DFT results

| Formula | Space group | Theory | Result |
|---|---|---|---|
| C6H8ClNO2 | P21/c | r2SCAN+rVV10 | number of 2p electrons per carbon atom in filled states 2.7; C 2p-band center vs. VBM (occupied states) -4.92 eV; number of 1s electrons per hydrogen atom in filled states 0.6; H 1s-band center vs. VBM (occupied states) -5.82 eV; number of 2p electrons per oxygen atom in filled states 4.8; O 2p-band center vs. VBM (occupied states) -3.18 eV |
| cesium molybdenum fluoride Cs3MoF8 | I-42m | r2SCAN+U | number of 5p electrons per cesium atom in filled states 6.0; Cs 5p-band center vs. VBM (occupied states) -6.61 eV; number of 4d electrons per molybdenum atom in filled states 3.1; Mo 4d-band center vs. VBM (occupied states) -4.68 eV; number of 2p electrons per fluorine atom in filled states 5.6; F 2p-band center vs. VBM (occupied states) -3.30 eV |
| ordered TiFeIrIn0.5Ga0.5 | P-4m2 | DFT (r2SCAN) | number of 5s electrons per indium atom in filled states 1.2; occupied In 5s band center relative to the Fermi level -7.06 eV; number of 5p electrons per indium atom in filled states 2.7; occupied In 5p band center relative to the Fermi level -3.59 eV; number of 4s electrons per gallium atom in filled states 1.2; occupied Ga 4s band center relative to the Fermi level -7.76 eV |
| CrCoAlB2 | Amm2 | DFT (r2SCAN) | number of 3d electrons per chromium atom in filled states 5.3; occupied Cr 3d band center relative to the Fermi level -2.55 eV; number of 3d electrons per cobalt atom in filled states 7.9; occupied Co 3d band center relative to the Fermi level -2.40 eV; number of 3p electrons per aluminum atom in filled states 2.1; occupied Al 3p band center relative to the Fermi level -4.58 eV |
| zirconium zinc phosphide Zr2ZnP | P21/m | DFT (r2SCAN) | number of 4d electrons per zirconium atom in filled states 3.4; occupied Zr 4d band center relative to the Fermi level -2.01 eV; number of 3d electrons per zinc atom in filled states 9.9; occupied Zn 3d band center relative to the Fermi level -7.62 eV; number of 3p electrons per phosphorus atom in filled states 3.9; occupied P 3p band center relative to the Fermi level -4.27 eV |
| molybdenum iridium germanide MoIr2Ge3 | Pmc21 | DFT (r2SCAN) | number of 4p electrons per germanium atom in filled states 2.6; occupied Ge 4p band center relative to the Fermi level -3.86 eV |
| Ba2HCl2F | P4/nmm | DFT (r2SCAN) | number of 2p electrons per fluorine atom in filled states 5.8; F 2p-band center vs. VBM (occupied states) -3.63 eV |
| YFe2AlC | Cmcm | DFT (r2SCAN) | number of 4d electrons per yttrium atom in filled states 2.1; number of 3d electrons per iron atom in filled states 6.8; occupied Fe 3d band center relative to the Fermi level -2.38 eV; number of 3p electrons per aluminum atom in filled states 2.4; occupied Al 3p band center relative to the Fermi level -2.67 eV; number of 2p electrons per carbon atom in filled states 3.3 |
| yttrium bismuth arsenide Y4Bi3As | Cmmm | r2SCAN+rVV10 | number of 4d electrons per yttrium atom in filled states 1.9; number of 6s electrons per bismuth atom in filled states 1.6; occupied Bi 6s band center relative to the Fermi level -10.82 eV; number of 6p electrons per bismuth atom in filled states 3.9; occupied Bi 6p band center relative to the Fermi level -2.27 eV; number of 4s electrons per arsenic atom in filled states 1.6 |
| MgAg8In2 intermetallic | C2/m | DFT (r2SCAN) | number of 4d electrons per silver atom in filled states 9.8; occupied Ag 4d band center relative to the Fermi level -5.10 eV; number of 5s electrons per indium atom in filled states 1.4; occupied In 5s band center relative to the Fermi level -5.81 eV; number of 5p electrons per indium atom in filled states 2.6; occupied In 5p band center relative to the Fermi level -3.41 eV |
| CaPdZnGa | R3m | DFT (r2SCAN) | number of 4d electrons per palladium atom in filled states 9.5; occupied Pd 4d band center relative to the Fermi level -3.44 eV; number of 3d electrons per zinc atom in filled states 10; occupied Zn 3d band center relative to the Fermi level -7.48 eV; number of 4s electrons per gallium atom in filled states 1.4; occupied Ga 4s band center relative to the Fermi level -6.61 eV |
| C6H8GdNO9S | P-1 | r2SCAN+rVV10 | number of 2p electrons per nitrogen atom in filled states 3.7; N 2p-band center vs. VBM (occupied states) -6.37 eV; number of 1s electrons per hydrogen atom in filled states 0.5; H 1s-band center vs. VBM (occupied states) -6.42 eV; number of 5d electrons per gadolinium atom in filled states 1.1; Gd 5d-band center vs. VBM (occupied states) -4.30 eV |
| C19H16N4O | Cc | r2SCAN+rVV10 | number of 2p electrons per nitrogen atom in filled states 3.4; N 2p-band center vs. VBM (occupied states) -5.76 eV |
| YCo2Ge4 | Pnma | DFT (r2SCAN) | number of 4p electrons per germanium atom in filled states 2.7; occupied Ge 4p band center relative to the Fermi level -3.89 eV |
| SrCaCoF6 | P-31c | r2SCAN+U | number of 3d electrons per cobalt atom in filled states 7.1; Co 3d-band center vs. VBM (occupied states) -2.06 eV; number of 2p electrons per fluorine atom in filled states 5.8; F 2p-band center vs. VBM (occupied states) -3.50 eV |
| Cs2KInH6 | Fm-3m | DFT (r2SCAN) | number of 5p electrons per cesium atom in filled states 6.0; Cs 5p-band center vs. VBM (occupied states) -8.15 eV; number of 3p electrons per potassium atom in filled states 6.0; K 3p-band center vs. VBM (occupied states) -13.41 eV; number of 5s electrons per indium atom in filled states 0.9; In 5s-band center vs. VBM (occupied states) -5.46 eV |